First-principles data

Calculations on Ca4SnAs (space group P4/mmm) with r2SCAN yield a resistivity from phonons at 300 K (in the basal plane) of 57.37 μΩ cm, a resistivity from phonons at 300 K (along c) of 42.97 μΩ cm, an electron-phonon coupling constant λ of 0.252 and an electrons' mean free path at 300 K of 7.360 nm.